Computed values

1. In2O3 (amorphous), O atom (bonded to 4 In at 2.10 to 2.39 Å), quenched structure 3, no defects: r²SCAN with semicore states (remark: such values missed their lab check; a learned potential made the glass) ¹⁷O quadrupolar coupling constant C_Q 2.76 MHz
2. α-quartz SiO2(0001) with 9.7 geminal silanols per nm², after replacing 9.7 OH per nm² by F, reaction OH(surface) + 1/2 F2(g) → F(surface) + 1/2 O2(g) + 1/2 H2(g), 1.44 nm² cell: r²SCAN+rVV10 (remark: not checked against measurements) mean energy change of the reaction on going from zero to this coverage -0.54 eV
3. elementary step N(CH3)3* + * → CH3N(CH2)CH3* + H* on Cu(111): harmonic transition-state theory on RPBE//rev-vdW-DF2 log₁₀(k_−1/s⁻¹), reverse step, per site with θ = 1 for each reacting adsorbate, T = 300 °C 10.5, log₁₀ of the surface reaction probability per collision from the gas phase at 300 °C -12.5
4. germanium–lanthanum neutral-atom pair in isolation, zero of energy at infinitely separated atoms, lowest electronic state obtained: scalar-relativistic ωB97M-V (remark: not checked against measurements) interatomic potential at 0.7 Å 844.6 eV, interatomic potential at 0.8 Å 507.8 eV, interatomic potential at 0.9 Å 312.8 eV, interatomic potential at 1 Å 201.3 eV, interatomic potential at 1.1 Å 133.9 eV, interatomic potential at 1.2 Å 90.30 eV
5. dissociative attachment process e + MoF(OH) → F⁻ + Mo(OH) in the gas phase: CCSD(T)//ωB97X-D3(BJ) (remark: not checked against measurements) thermochemical threshold at 0 K 2.07 eV
6. gas-phase abstraction Ir(MeCp)(chd) + O → Ir(cyclo[C(CH2)CHCHCHCH])(chd) + OH, chd: 1,3-cyclohexadiene: transition-state theory with Eckart tunneling on r²SCAN-D4//ωB97X-D3(BJ) (remark: not checked against measurements; a lower saddle may exist) base-10 logarithm of the limiting high-pressure rate constant k∞ in cm³ molecule⁻¹ s⁻¹ at 100 °C -9.2, base-10 logarithm of the limiting high-pressure rate constant k∞ in cm³ molecule⁻¹ s⁻¹ at 200 °C -9.2, base-10 logarithm of the limiting high-pressure rate constant k∞ in cm³ molecule⁻¹ s⁻¹ at 300 °C -9.2, base-10 logarithm of the limiting high-pressure rate constant k∞ in cm³ molecule⁻¹ s⁻¹ at 400 °C -9.3
7. the reaction Rh(acac)(CO)2* → Rh(CO)2* + acac* on Rh(111) precovered with 3.8 NH per nm², 1.57 nm² cell, acac: acetylacetonate: RPBE//rev-vdW-DF2 activation barrier relative to the adsorbed reactant 0.96 eV, apparent activation energy relative to the gas-phase reactant 0.72 eV, ETS(covered) − ETS(clean), both relative to the gas phase 0.49 eV
8. Ta [Im-3m], exchange of a solute Co atom with a neighboring Ta vacancy, jump distance 2.86 Å, fractional displacement (0.5, 0.5, 0.5): PBEsol (remark: not checked against measurements) migration energy Em 1.09 eV
9. an extra Na atom in amorphous La2O3, Fermi level at mid-gap: r2SCAN (remark: not checked against measurements; a learned potential made the glass) most stable charge state 1 e
10. MgCl2(10-14), reaction Mg(NH2)* + Cl* → Mg vacancy + MgCl(NH2)(g) at a top Mg atom (originally bonded to 5 Cl), 1.56 nm² surface cell: r²SCAN+rVV10 (remark: not checked against measurements) energy to desorb the etch product 3.89 eV
11. NiCuSb2 [P-3m1]: r2SCAN (remark: not checked against measurements) EPC constant λ 0.311, transport e-ph coupling strength in the a direction, λtr,a 0.320, transport EPC constant λtr (c axis) 0.329, ω_log 12.6 meV
12. amorphous InGaZnO4 cooled from the melt at 3 K/ps, O atom (bonded to 3 In and 1 Zn; 2.85 Å from the defect) at an O vacancy holding one H (charge +1; as H on metal; the missing O was bonded to 3 In; nearest metals In at 2.1 Å, In at 2.1 Å, In at 2.2 Å, Zn at 2.9 Å and Ga at 3.4 Å): HSE06 on r²SCAN geometries (remark: such values missed their lab check; a learned potential made the glass) ¹⁷O quadrupolar coupling constant C_Q -3.18 MHz